First-principles data

We ran transition-state theory on ωB97M-V//r²SCAN+rVV10 on the reaction O-H* + Si2H6 → O-SiH2(SiH3)* + H2 on amorphous SiO2 with 4.1 OH per nm² (1.45 nm² cell, gas at 10 Pa) (remark: r2SCAN+rVV10 missed its lab check on sticking probabilities; one patch of a glass that a learned potential made; the slab has a lower form) and found that its log10 of the net rate per site in s⁻¹, ignoring competing reactions (150 °C) is -14.6, its log10 of the net rate per site in s⁻¹, ignoring competing reactions (250 °C) is -11.9, its log10 of the net rate per site in s⁻¹, ignoring competing reactions (350 °C) is -10.0 and its log10 of the net rate per site in s⁻¹, ignoring competing reactions (450 °C) is -8.7.